Computed values

Crystal	System	Method	Remark	Result
HfO₂ (Pca2₁) doped with Ce at 6.25% of the cation sublattice	(001) film at -1% biaxial strain, one quasi-random Hf30Ce2O64 cell, single domain, axis 1 the long one and 3 along the polarization as counted from fluorite	r2SCAN+rVV10	-	e33^clamped-ion 0.65 C m⁻²; internal-relaxation part of the piezoelectric stress coefficient e33 -1.85 C m⁻²; clamped-ion elastic stiffness constant c33 455 GPa
gas-phase reaction Ru(cymene) + Si(OH)(NH2)3 → RuH(OSi(NH2)3)(cymene)	second reactant: a molecular model of a silanol on nitride; surface modeled: silicon nitride; cymene: p-cymene	ωB97X-D3(BJ) (ωB97X-V for some structures)	another of the model's groups binds in the highest saddle, which may lie too low	ΔS_act at 298 K and 1 bar (triplet PES, separated reactants as reference) -206.1 J/(mol K); ZPE term in the triplet-channel enthalpy barrier referenced to infinitely separated reactants -3.8 kJ/mol
α-cristobalite SiO₂(101) with 4.9 Q3 silanols (single Si-OH) per nm²	reaction O-H* + SiH2I2 → O-SiH2I* + HI (first ligand exchange), 1.63 nm² cell	RPBE//r2SCAN+rVV10	r2SCAN+rVV10 missed its lab check on barriers	energy barrier measured from the adsorbed state 0.78 eV; ETS − E(separated reactants) 0.99 eV; reverse activation energy from the adsorbed products 0.89 eV; ΔE‡_overall, largest rise from any state to a subsequent one, desorption step included 0.99 eV
solid Ti(C13H15)(C7H7) (C13H15 has SMILES CC(C)(C)[c-]1ccc2ccccc21, C7H7 has SMILES C1=CC=C[CH-]C=C1)	molecular crystal, space group P21/c, 4 formula units per primitive cell, hypothetical packing copied from the Zr analogue	rev-vdW-DF2	this method missed its lab check on differences between like compounds; this functional's sublimation energies depend on the pseudopotentials	static energy of sublimation ΔE_sub, phonons and molecular vibrations excluded 129.0 kJ/mol; heat of sublimation at 298 K (approximated as static energy − 2RT) 124.0 kJ/mol; negative of the intermolecular contribution to the lattice energy (−U_inter) 132.0 kJ/mol; molecular relaxation energy (gas-phase minimum minus isolated molecule at its crystal geometry) -3.0 kJ/mol
gas-phase reaction Ge2H6 + NH3 → GeH2(GeH3)(NH2) + H2	-	ωB97M(2)//PBE0-D3(BJ)	not checked against measurements	enthalpy change of the reaction at 298 K 20.0 kJ/mol
β-gallia	Nᵢ defect, net spin 0 μB at charge +3 and 1 μB at charge +2, in a metastable form at charge +3	HISS	the same atoms are lower as another defect; such barriers missed their lab check, and real ones can be far lower	classical e⁻ capture barrier (CCD curve crossing, q_initial = +3) 0.51 eV; electron capture barrier from Marcus theory (initial charge state +3) 0.56 eV
m-zirconium oxide	S_O defect, on the 4e site with 3 Zr + 1 O neighbours at a mean 2.21 Å	DFT (r2SCAN)	-	d_min(S–O), q = +6 1.51 Å; Δr(S) from the lattice site, q = +6 1.36 Å; d_min(S–O), q = +4 1.59 Å; Δr(S) from the lattice site, q = +4 1.03 Å; d_min(S–O), q = +2 1.71 Å; Δr(S) from the lattice site, q = +2 1.38 Å
gaseous SF5Cl	name: chloropentafluorosulfur	binary-encounter-Bethe (BEB) theory on Hartree-Fock orbitals with an ωB97M-V threshold	not checked against measurements	total electron ionization cross section at 200 eV 8.65 Å²; total electron ionization cross section at 500 eV 5.69 Å²; total electron ionization cross section at 1000 eV 3.62 Å²